First-principles data

1. C₂H₂* → CHC* + H* on Al/Cu-terminated θ-CuAl₂(101): RPBE//rev-vdW-DF2 (remark: not checked against measurements) ΔE of reaction with adsorbates at infinite separation 0.90 eV
2. CH₃CCHC* → CH₂CCHC* + H* on the Al-terminated Ni₂Al₃(101̄1) surface: RPBE//rev-vdW-DF2 (remark: not checked against measurements) ΔE of reaction with adsorbates at infinite separation 0.36 eV
3. CH₂NCH* → CH₂NC* + H*, Al/Cu-terminated η2-CuAl(001), axes b < c < a: RPBE//rev-vdW-DF2 (remark: not checked against measurements) ΔE of reaction with adsorbates at infinite separation 0.87 eV
4. reaction Ni(Me-amd)2* + H* → Ni(Me-amd)* + HMe-amd* on Al-terminated NiAl(100), HMe-amd: N,N'-dimethylacetamidine, Me-amd: N,N'-dimethylacetamidinate: RPBE//rev-vdW-DF2 (remark: this method puts whole depositions too far uphill) ΔE of reaction with adsorbates at infinite separation -0.70 eV
5. CH₃CH₂CH₃* → CH₃CH₂CH₂* + H* elementary reaction on Si-terminated ZrSi₂ ((021) facet, axes c < a < b): RPBE//rev-vdW-DF2 (remark: not checked against measurements) ΔE of reaction with adsorbates at infinite separation -0.47 eV
6. hydroxylated bixbyite In2O3(111), with 3.4 bridging OH per nm², reaction O-H* + O-In(NMe2)2* → (O)2In(NMe2)* + HNMe2 (later ligand exchange; following O-H* + In(NMe2)3 → O-In(NMe2)2* + HNMe2; the grafted In is bonded to two O of the surface), 1.78 nm² cell: RPBE//r2SCAN+rVV10 (remark: not checked against measurements) energy change of reaction to the separated products at the most favorable site identified 0.08 eV, reaction energy, final state = products on the surface before desorption -0.07 eV
7. hydroxylated rutile SnO₂ (110) surface with terminal and bridging OH densities of 4.7 and 4.7 nm⁻² respectively, reaction O-In(acac)2* + H2O → O-In(OH)(acac)* + Hacac (co-reactant's ligand exchange; following O-H* + In(acac)3 → O-In(acac)2* + Hacac; the grafted In is bonded to one O and one OH of the surface), 1.29 nm² simulation cell: RPBE//r2SCAN+rVV10 (remark: not checked against measurements; other bonds change too; sensitive to the slab's thickness) reaction energy with both reactants and products at infinite separation -0.15 eV, reaction energy to the adsorbed product state, referenced to the separated reactants, before desorption -0.08 eV, desorption energy of the gas-phase product -0.07 eV
8. reaction TiCp2(NH)* → TiCp(NH)* + (Cp)* on N/Ti-terminated TiN(100): rev-vdW-DF2 (remark: this method puts whole depositions too far uphill) ΔE of reaction with adsorbates at infinite separation 0.21 eV
9. reaction HfCp2Cl2* → HfCpCl2* + (Cp)* on Si-terminated HfSi(210) (axes b < c < a): optB88-vdW//rev-vdW-DF2 (remark: this method puts whole depositions too far uphill) ΔE of reaction with adsorbates at infinite separation -0.78 eV
10. C₉₆H₅₄ model of a-C:H at 36 at% H, reaction C-C + HBr → C-Br + H-C of one molecule with one C-C bond, at a representative 1.57 Å bond whose attacked C binds 1 H and 3 C and whose leaving C binds 4 C at 98°, 104° and 121° to the bond: PBE0-D3(BJ) on r2SCAN+rVV10 geometries (remark: the same calculation in r2SCAN+rVV10 missed its lab check on reaction energies; the glass is a bond-switching model; the product is barely a minimum) reaction energy ΔE referenced to the isolated molecule and the bare glass, negative if favorable 4.03 eV
11. NH₂/OH/NH-terminated a-Si₂N₂O (1.7, 3.4 and 3.4 groups/nm², respectively), etch step (*N)(*O)2Si(NH2) + HF(g) + NH3(g) → (*N)(*O)2SiF + NH3(g) + NH3(g) (HF replacing NH2, with NH3 as the proton's relay), central Si with r(Si–O) = 1.63, 1.64 Å and r(Si–N) = 1.71, 1.72 Å before reaction, scissile bond 1.71 Å, A_cell = 1.18 nm²: RPBE//r2SCAN+rVV10 (remark: not checked against measurements; its edge-sharing tetrahedra may be unusually reactive; one patch of a glass that a learned potential made; one site of one small amorphous model; the surface is metastable, as it has a lower form) E_rxn (non-interacting products minus non-interacting reactants) -0.95 eV, E(adsorbed products) − E(separated reactants) -1.47 eV, product desorption energy (total for both gas molecules) 0.53 eV
12. the reaction Si3H8* → SiH3SiH2SiH2* + H* on Ni/Si-terminated NiSi(111) precovered with 2.6 PF3 per nm², 1.16 nm² cell: r2SCAN+rVV10//rev-vdW-DF2 (remark: not checked against measurements; an adsorbed state may be short-lived) ΔE of reaction with adsorbates at infinite separation -1.46 eV